La9Ni5O19 [Fmm2] was studied in r2SCAN+U, where its effective hole mass parallel to a equals 0.69 m0.
LaPdAl5 [P4/mmm] was studied in r²SCAN, where its lightness (L*) equals 80, its colour parameter a* equals 0.00, its b* (CIELAB color) equals -4 and its CIELAB chroma C* equals 4.
Within r²SCAN, AgAu6Ga2 [Amm2, #38] is found to have a ρλ product along the least favorable axis of 15.6 ×10⁻¹⁶ Ω m².
Within r²SCAN, YZr2In [Cmcm] is found to have a plasma frequency of 2.77 eV, a root-mean-square Fermi velocity of 3.26 ×10⁵ m/s, a λ × ρ_0 of 22.6 ×10⁻¹⁶ Ω m², a ħω_p,min of 1.51 eV, a max. plasma freq. of 3.58 eV and an electrical resistivity times electron mean free path (ρ·λ) for transport along the best axis of 14.3 ×10⁻¹⁶ Ω m².
Within HSE, C14H15ClN2 [P2_1, #4] is found to have a theoretical band-gap energy of 4.31 eV.
Within r²SCAN, CaGa4 [I4/mmm, #139] is found to have an imaginary part of the dielectric constant due to interband transitions at 3 eV of 23 and an imaginary part of the dielectric constant due to interband transitions at 5 eV of 5.5.
Pd2SnTe [P2_1/c, #14] was studied in r²SCAN, where its average QTAIM atomic volume of Pd equals 19.2 Å³, its average QTAIM atomic volume of Sn equals 19.7 Å³ and its average QTAIM atomic volume of Te equals 26.7 Å³.
La2GeS5 [Pbam] was studied in r²SCAN, where its number of electrons in occupied 3p states per S atom equals 4.6 and its E_F-referenced center of mass of the occupied S 3p partial DOS equals -2.76 eV.
Cu3FeS8 [R-3, #148] was studied in r²SCAN, where its second-order elastic constant C11 equals 180 GPa, its second-order elastic constant C12 equals 64.3 GPa, its second-order elastic constant C13 equals 62.3 GPa, its second-order elastic constant C33 equals 178 GPa, its second-order elastic constant C44 equals 55.6 GPa and its second-order elastic constant C14 equals -2.3 GPa.
Within r2SCAN+U shifted to the HSE06 gap, Ba2ScUO6 [Fm-3m, #225] is found to have a long-wavelength limit of the optical refractive index n_∞ of 2.02, an ε_∞ of 4.10, a 589 nm refractive index of 2.06, an Abbe number V_d of 36, an E_onset (direct absorption, α = 1/μm) of 5.43 eV and a theoretical optical absorption onset relative to E_g of 1.40 eV.
KNiCoCl6 [P312, #149] was studied in HSE, where its theoretical band-gap energy equals 3.24 eV.
BaTa2F11 [Ibam, #72] was studied in r²SCAN, where its degree of spin polarization of the current equals 100 %.
Within r²SCAN, Nb4FeC2 [Cmcm, #63] is found to have a plasma frequency of 2.89 eV, a root-mean-square Fermi velocity of 3.17 ×10⁵ m/s, a λ × ρ_0 of 20.6 ×10⁻¹⁶ Ω m², a ħω_p,min of 2.53 eV, a max. plasma freq. of 3.24 eV and an electrical resistivity times electron mean free path (ρ·λ) for transport along the best axis of 16.6 ×10⁻¹⁶ Ω m².
Sr3In(BO3)3 [R-3, #148] was studied in r²SCAN, where its shear modulus μ equals 46.6 GPa, its Young's modulus E equals 119 GPa, its ν equals 0.28, its density equals 4.67 g/cm^3, its modulus of hydrostatic compression equals 87.8 GPa and its universal anisotropy index A^U equals 0.41.
Within r²SCAN, SrCa2Ga2Al2 [R-3m, #166] is found to have a Sr 4d projected DOS at the Fermi level (states/eV per Sr atom) of 0.61, a Ca 3d projected DOS at the Fermi level (states/eV per Ca atom) of 0.50, a Ga 4s projected DOS at the Fermi level (states/eV per Ga atom) of 0.028, a Ga 4p projected DOS at the Fermi level (states/eV per Ga atom) of 0.17 and an Al 3p projected DOS at the Fermi level (states/eV per Al atom) of 0.46.
Within r2SCAN+rVV10, CH5PO3N2 [P-1, #2] is found to have a second-order elastic constant C44 of 8.0 GPa, a second-order elastic constant C55 of 14.7 GPa, a second-order elastic constant C66 of 13.4 GPa, a second-order elastic constant C14 of -1.1 GPa, a second-order elastic constant C15 of -15.6 GPa and a second-order elastic constant C16 of -2.2 GPa.